r²SCAN gives Al on Hf's site next to interstitial H in HfO2 (Pca21) (charge 0, C1 symmetry, atom: the defect's H, with 1 O and 1 Hf as neighbours) a ∠O–H–Hf of 143 deg, a H···O distance to the nearest acceptor that the O–H bond points toward of 1.83 angstrom, an O···O separation in the O–H···O contact with the nearest acceptor that the bond faces of 2.73 angstrom and a ∠O–H···O (nearest acceptor faced by O–H) of 151 deg.